| Compound | Symmetry | Theory | Result |
|---|---|---|---|
| MoVSr₂O₆ | P4/mmm, no. 123 | r²SCAN+U | ΔE_f -2.78 eV/atom |
| C6N2Se2S2Cl2 | P21/c | r²SCAN+rVV10 | average electron effective mass 1.00 m₀ |
| LaHgO2Br | P21/m | r²SCAN shifted to the HSE06 gap | refractive index along the b axis at 589 nm 2.11; refractive index (589 nm, nearly ⊥ ab plane) 2.13; refractive index at 589 nm for light polarized at 5° to a 2.22 |
| K2LiNp3S8 | P1 | r²SCAN+rVV10 | average Bader volume of K 22.8 Å^3; average Bader volume of Li 4.2 Å^3; average Bader volume of Np 18.9 Å^3; average Bader volume of S 34.4 Å^3 |
| CdRh₂La₂ | P4/mbm, no. 127 | r²SCAN | La 5d partial density of states at the Fermi level per eV per La atom 0.66; La 4f partial density of states at the Fermi level per eV per La atom 0.086; Rh 4d partial density of states at the Fermi level per eV per Rh atom 0.41; Cd 4d partial density of states at the Fermi level per eV per Cd atom 0.018 |
| CdCuNaS₂ | P3m1, no. 156 | r²SCAN shifted to the HSE06 gap | calculated energy difference ΔE (absorption onset minus band gap) 0.01 eV; direct optical absorption onset E_onset at 10 μm⁻¹ 3.87 eV; direct absorption coefficient at 589 nm 2.6 per μm; ideal solar conversion efficiency of a 0.5 micron thick PV cell without phonon-assisted absorption 30.4 % |
| NpCu₂Ra₂S₅ | C2/m, no. 12 | r²SCAN | main component V_zz of the EFG tensor at Ra -16.0 ×10²¹ V/m²; Ra-site field-gradient asymmetry parameter 0.07; main component V_zz of the EFG tensor at Cu 1.87 ×10²¹ V/m²; Cu-site field-gradient asymmetry parameter 0.09; unsigned quadrupole coupling constant (QCC) of Cu 9.97 MHz; Cu NQR frequency ν_NQR (highest line) 4.99 MHz |
| Na2AcPuO6 | P21/c | r²SCAN shifted to the HSE06 gap | direct optical absorption onset E_onset at 1 μm⁻¹ 3.39 eV; calculated energy difference ΔE (absorption onset minus band gap) 0.08 eV; direct optical absorption onset E_onset at 10 μm⁻¹ 3.48 eV; direct absorption coefficient at 589 nm 0.00 per μm; ideal solar conversion efficiency of a 0.5 micron thick PV cell without phonon-assisted absorption 1.7 % |